Computed values

According to r²SCAN, the (21-30) surface of Y3GeN2 (P63/mmc) has a surface energy γ of 1.32 J/m^2. At the r2SCAN+rVV10 level, Cr1 Se3 V1 (R-3, rhombohedral) shows a crystallographic density D_x of 5.71 g/cm3, an energy above the convex hull of competing phases of 57 meV atom⁻¹, an atomisation energy per atom of 4.23 eV atom⁻¹ and a density of states at the Fermi energy of 0.08 per eV per atom. According to r²SCAN, MnCoGe (Pnma) has a bulk modulus B_0 of 152 GPa. According to r²SCAN, Mn4 Ni15 Sb1 (P4/mmm, tetragonal) has a shear modulus G of 95 GPa and a Young's modulus of 243 GPa.